First-principles data

monoclinic HfO2(001) hydroxylated to 7.6 bridged OH groups/nm², surface Hf atom (bonded to 6 O, and to N of the adsorbate; 1.1 Å below the adsorbate-free surface's top heavy atom) beside intact adsorbed aniline, surface concentration Γ = 0.95 nm⁻² | r2SCAN ΔSCF on r2SCAN+rVV10 geometries (remark: its lab check passed, but had no case like this; less sure for a transition metal in a compound) | core-level Hf 4f7/2 binding-energy shift (relative to the substrate's own line): -0.12 eV | initial-state part of the Hf 4f7/2 shift (relative to the substrate's own line): -0.24 eV | final-state (screening) part of the Hf 4f7/2 shift (relative to the substrate's own line): 0.12 eV